Simulation summary

Task: estimate the PBEsol result for tetragonal Ga₆CoBa in P4/mmm.
Answer: second-order elastic constant C33 124.6 GPa, second-order elastic constant C44 37.19 GPa and Poisson's ratio (Hill) 0.276

Task: estimate the HSE06 result for hexagonal Ni₃Nb in P6₃/mmc.
Answer: second-order elastic constant C33 389.1 GPa, second-order elastic constant C44 72.35 GPa, highest zone-center phonon frequency of the computed cell 277.2 1/cm, Poisson's ratio (Hill) 0.307, longitudinal sound velocity vl (polycrystalline) 6.255 km s⁻¹ and transverse wave speed cT in a polycrystalline solid 3.300 km s⁻¹

Q: What does PBEsol give for Zr6Ti12O in R-3m?
A: The second-order elastic constant C33 is 189.3 GPa, the second-order elastic constant C44 is 32.74 GPa, the Poisson's ratio (Hill) is 0.362, the longitudinal sound velocity vl (polycrystalline) is 5.352 km s⁻¹, the transverse wave speed cT in a polycrystalline solid is 2.490 km s⁻¹ and the Debye temperature from elastic constants is 319.5 K.

Task: estimate the PBEsol result for Ta8Mo in I4/mmm.
Answer: second-order elastic constant C33 324.1 GPa, second-order elastic constant C44 72.53 GPa, Poisson's ratio (Hill) 0.344, longitudinal sound velocity vl (polycrystalline) 4.385 km s⁻¹, transverse wave speed cT in a polycrystalline solid 2.136 km s⁻¹ and Debye temperature from elastic constants 276.0 K

Q: What does PBEsol give for hexagonal SnZrHf in P6̄2m?
A: The second-order elastic constant C33 is 148.9 GPa, the second-order elastic constant C44 is 70.63 GPa, the Poisson's ratio (Hill) is 0.298, the longitudinal sound velocity vl (polycrystalline) is 4.474 km s⁻¹, the transverse wave speed cT in a polycrystalline solid is 2.401 km s⁻¹ and the Debye temperature from elastic constants is 285.0 K.

Q: What does PBEsol give for ScRh2Pt in P4/mmm?
A: The second-order elastic constant C33 is 317.7 GPa, the second-order elastic constant C44 is 148.5 GPa and the Poisson's ratio (Hill) is 0.277.

Task: estimate the PBEsol result for TiNi2Si2 in I4/mmm.
Answer: second-order elastic constant C33 310.9 GPa, second-order elastic constant C44 76.85 GPa and Poisson's ratio (Hill) 0.333

Q: What does PBEsol give for rhombohedral Pd₆Ca₈Sr in R3̄?
A: The second-order elastic constant C33 is 66.46 GPa, the second-order elastic constant C44 is 25.69 GPa, the Poisson's ratio (Hill) is 0.311, the longitudinal sound velocity vl (polycrystalline) is 3.909 km s⁻¹, the transverse wave speed cT in a polycrystalline solid is 2.046 km s⁻¹ and the Debye temperature from elastic constants is 230.9 K.

Task: estimate the PBEsol result for hexagonal Nb₂YB₆ in P6/mmm.
Answer: second-order elastic constant C33 412.1 GPa, second-order elastic constant C44 235.4 GPa, Poisson's ratio (Hill) 0.171, longitudinal sound velocity vl (polycrystalline) 9.203 km s⁻¹, transverse wave speed cT in a polycrystalline solid 5.797 km s⁻¹ and Debye temperature from elastic constants 887.5 K

Task: estimate the PBEsol result for rhombohedral AlCu₂IrSc₄ in R3̄m.
Answer: second-order elastic constant C33 202.9 GPa, second-order elastic constant C44 43.58 GPa, Poisson's ratio (Hill) 0.307, longitudinal sound velocity vl (polycrystalline) 5.169 km s⁻¹, transverse wave speed cT in a polycrystalline solid 2.726 km s⁻¹ and Debye temperature from elastic constants 352.1 K

Q: What does PBEsol give for trigonal Mg₂B in P3̄m1?
A: The second-order elastic constant C33 is 101.4 GPa, the second-order elastic constant C44 is 22.17 GPa, the Poisson's ratio (Hill) is 0.232, the longitudinal sound velocity vl (polycrystalline) is 7.662 km s⁻¹, the transverse wave speed cT in a polycrystalline solid is 4.525 km s⁻¹ and the Debye temperature from elastic constants is 595.5 K.

Task: estimate the HSEsol result for tetragonal ZnNi₁₂Sb₃ in P4/mmm.
Answer: second-order elastic constant C33 287.0 GPa, second-order elastic constant C44 111.5 GPa and Poisson's ratio (Hill) 0.308

Q: What does rVV10 give for tetragonal RhFeSe₂ in P4̄m2?
A: The second-order elastic constant C33 is 39.94 GPa, the second-order elastic constant C44 is 11.02 GPa and the Poisson's ratio (Hill) is 0.270.

Q: What does PBEsol give for VHfTaC3 in I4mm?
A: The second-order elastic constant C33 is 638.9 GPa, the second-order elastic constant C44 is 176.5 GPa, the Poisson's ratio (Hill) is 0.215, the longitudinal sound velocity vl (polycrystalline) is 7.022 km s⁻¹, the transverse wave speed cT in a polycrystalline solid is 4.232 km s⁻¹ and the Debye temperature from elastic constants is 631.9 K.

Task: estimate the PBEsol result for trigonal NbBaP₂O₈ in P3̄m1.
Answer: second-order elastic constant C33 78.61 GPa, second-order elastic constant C44 41.73 GPa and Poisson's ratio (Hill) 0.264

Task: estimate the PBEsol result for tetragonal Au₄Ta in I4/m.
Answer: second-order elastic constant C33 235.2 GPa, second-order elastic constant C44 36.98 GPa, Poisson's ratio (Hill) 0.425, longitudinal sound velocity vl (polycrystalline) 3.550 km s⁻¹, transverse wave speed cT in a polycrystalline solid 1.285 km s⁻¹ and Debye temperature from elastic constants 169.3 K